First-principles data

Within mBEEF, a neutral magnesium-site vacancy (V_{Mg}) (11-fold site) in Mg8Au3Bi2 in Cmmm, orthorhombic (26-atom cell) is found to have a density of electronic states g(E) within roughly 0.4 eV on either side of the Fermi level of 0.319 states/eV per atom.